crystal, symmetry, case, expt., method, remark, result
Sc4C2F, R-3m, -, -, r2SCAN meta-GGA, -, ΔH_f -1.35 eV/atom
NbW2ReSe8, Imm2, "neutral W vacancy, 24-atom cell, from the pure elements", -, r²SCAN+D3(BJ), -, formation enthalpy 4.74 eV
intermetallic LaAg₄Zn, F4̄3m, "Zr_La center, 1/4 substitution", -, DFT (PBEsol), -, DOS near E_F (about ±0.4 eV) 0.477 states/eV per atom
ordered SnS₁.₅Se₀.₅, P3m1, "Al_Sn center (next to 6 S), 1/8 substitution", -, PBEsol+D3(BJ), doubtful, net μ_spin per cell 0.004 μB; maximum site-projected spin moment 0.001 μB
CrFeCo2, C2/m, -, -, r2SCAN meta-GGA, doubtful: it includes the strain energy of another functional's geometry, ΔH_f 0.40 eV/atom
RbTl2InBr4, P2/m, "Pb substituting for Tl (site 1 of 2), 1 in 8", -, HSE06 hybrid DFT, doubtful: it includes the strain energy of another functional's geometry, ΔE_sub 1.79 eV
ordered In₀.₄Al₀.₆N(100) slab, C2, film thickness 14.6 Å, -, HISS, -, valence band maximum below the vacuum level 4.76 eV
α-UO₃, P3̄m1, -, UO3 (orthorhombic): formation enthalpy -1219 kJ/mol (298 K), HSE06 hybrid DFT, -, ΔH_f -3.09 eV/atom